Calculated properties

crystal, case, functional, remark, result
amorphous InGaZnO4 of low density (5.24 g/cm³), "Zn atom (bonded to 3 O; to 4 O without the defect; 1.85 Å from the defect) at an O vacancy (charge 0; the missing O was bonded to 2 In and 2 Zn; nearest metals In at 1.7 Å, Zn at 1.9 Å, In at 2.1 Å, Zn at 2.1 Å and Ga at 3.4 Å)", LAK on r2SCAN geometries, such values missed their lab check; a learned potential made the glass, C_Q(⁶⁷Zn) 25.9 MHz
amorphous phase of In-Ga-Zn-O with 1:1:4 cation stoichiometry, "Zn atom (bonded to 4 O; 3.81 Å from the defect) at an O vacancy holding two H (charge 0; as two H on metals; the missing O was bonded to 1 Ga and 2 Zn; nearest metals Zn at 1.8 Å, Zn at 1.9 Å, Ga at 2.4 Å, Zn at 3.3 Å and Ga at 3.3 Å)", DFT (r2SCAN), such values missed their lab check; a learned potential made the glass, C_Q(⁶⁷Zn) 14.7 MHz; η (EFG) 0.46
amorphous ternary oxide containing indium and zinc in a mole ratio of 1 to 5, "Zn atom (bonded to 3 O; to 4 O without the defect; 1.66 Å from the defect) at an O vacancy (charge 0; the missing O was bonded to 4 Zn; nearest metals Zn at 1.4 Å, Zn at 1.7 Å, Zn at 2.1 Å, Zn at 2.5 Å and Zn at 3.6 Å)", HSE06 on r2SCAN geometries, such values missed their lab check; a learned potential made the glass, C_Q(⁶⁷Zn) -17.1 MHz
amorphous phase of In-Ga-Zn-O with 3:1:2 cation stoichiometry, "Zn atom (bonded to 5 O at 2.04 to 2.22 Å), defect-free, quenched sample 6", r2SCAN with semicore states, such values missed their lab check; a learned potential made the glass, C_Q(⁶⁷Zn) -7.4 MHz
amorphous Ga-Zn oxide (Ga:Zn = 1:5), "Zn atom (bonded to 3 O; to 4 O without the defect; 2.42 Å from the defect) at an O vacancy (charge +2; the missing O was bonded to 1 Ga and 3 Zn; nearest metals Zn at 2.3 Å, Zn at 2.4 Å, Ga at 2.7 Å, Zn at 2.7 Å and Zn at 3.2 Å)", DFT (r2SCAN), such values missed their lab check; a learned potential made the glass, C_Q(⁶⁷Zn) 57.0 MHz; η (EFG) 0.08
amorphous phase of In-Ga-Zn-O with 3:1:1 cation stoichiometry, "Zn atom (bonded to 4 O; 2.56 Å from the defect) at an O vacancy holding two H (charge +2; as one H on metal and a hydroxyl; the missing O was bonded to 1 In and 3 Zn; nearest metals In at 2.0 Å, Zn at 2.1 Å, Zn at 2.3 Å, Zn at 2.8 Å and Zn at 3.1 Å)", LAK on r2SCAN geometries, such values missed their lab check; a learned potential made the glass, C_Q(⁶⁷Zn) 8.5 MHz
amorphous In-Ga-Zn oxide (In:Ga:Zn = 1:1:2), "Zn atom (bonded to 3 O and 1 H; to 4 O without the defect; 1.84 Å from the defect) at an O vacancy holding two H (charge 0; as two H on metals; the missing O was bonded to 2 In and 2 Zn; nearest metals Zn at 2.1 Å, Zn at 2.2 Å, In at 2.2 Å, In at 2.5 Å and Zn at 3.5 Å)", DFT (r2SCAN), such values missed their lab check; a learned potential made the glass, C_Q(⁶⁷Zn) 35.2 MHz; η (EFG) 0.77
amorphous ternary oxide containing indium and zinc in a mole ratio of 1 to 2, "Zn atom (neighbours O at 1.93, 1.95, 1.96 and 2.05 Å; nearest metal Zn at 3.02 Å; 2.3 Å from the defect) at interstitial H (charge +1; as a hydroxyl; nearest metals Zn at 2.3 Å, In at 2.6 Å, In at 2.8 Å, In at 2.9 Å and Zn at 3.2 Å)", HSE06 on r2SCAN geometries, such values missed their lab check; a learned potential made the glass, C_Q(⁶⁷Zn) 16.7 MHz; η (EFG) 0.50